Computed values

Within r2SCAN + Boltzmann transport with electron-phonon scattering, Heusler YAu2In (space group Fm-3m) (remark: this method missed its lab check on Hall coefficients for a constant mean free path; may not be converged; the phonons aren't converged) is found to have an ordinary low-field Hall coefficient RH at 295 K (negative for electrons) of 0.201 ×10⁻¹⁰ m³/C and a phonon-limited Hall mobility μH at 295 K of 0.95 cm2/V·s.
half-Heusler PdMgSb was studied in RPBE + Boltzmann transport with electron-phonon scattering (remark: the same calculation in r2SCAN missed its lab check on Hall coefficients for a constant mean free path), where its ordinary low-field Hall coefficient RH at 295 K (negative for electrons) equals 1.88 ×10⁻¹⁰ m³/C and its phonon-limited Hall mobility μH at 295 K equals 15 cm2/V·s.